compound  case  theory  remark  energy of the +1/0 charge transition level above the valence-band maximum of silicon [eV]
SiO2/Si(001) (model 3)  Si dangling bond (backed by three Si, a centre of the Pb family) near the interface, located in Si, interface 1 at a distance of 0.9 Å  TASK  one site in one model; one charge is only metastable; the same calculation in HSE06 failed its lab check  -0.31